First-principles data

compound, space group, functional, E_f [eV/atom]
Bi2In7Se12, R-3m, r²SCAN+rVV10, -0.56
Zr3FeN, Cmcm, r²SCAN, -0.84
Ru2O5, C2/c, r²SCAN, -1.03
magnesium scandium selenide, P2_1/c, r²SCAN, -1.76
Sr3Bi3Ge3(OH)2Se9F, C2/m, r²SCAN+rVV10, -1.14
iron orthogermanate, Fd-3m, r²SCAN+U, -1.72
sodium lanthanum titanate, Pmn2_1, r²SCANh, -3.35
Cu14Ni2Te15, Pm, r²SCAN, -0.02
KCu3Ni3Sc(P2O7)4, P1, r²SCAN+U, -2.21
Na2PdPtIn, Imm2, r²SCAN+rVV10, -0.29
Sm4(HO2)(SeO3)4(OH)3·4H2O, P1, r²SCAN+rVV10, -1.71
ThGaAl44Si14, P4/m, r²SCAN, 0.14
Sr2Pt2Al, Ibam, r²SCAN, -0.86
Nb12Al4SiC6P, P-6, r²SCAN, -0.60
Ag7MnGaSn3Te4Se8, P1, r²SCAN+rVV10, -0.28
PrPaO4, R-3m, r²SCAN, -3.96
Cu4Al, P2_13, r²SCAN, -0.12
Cu2In2Se3S, C2, r²SCAN, -0.58
TlAg47S24, Amm2, r²SCANh, -0.16
Ti8Sn15TeO48, P1, HSE, -2.12
YGeSb2, Cmcm, r²SCAN, -0.48
BiTa3O9, P2_1/m, HSE, -2.62
CuPaO3, C2/m, r²SCAN, -2.72
Ti6Sn2O, P-3m1, r²SCAN, -0.94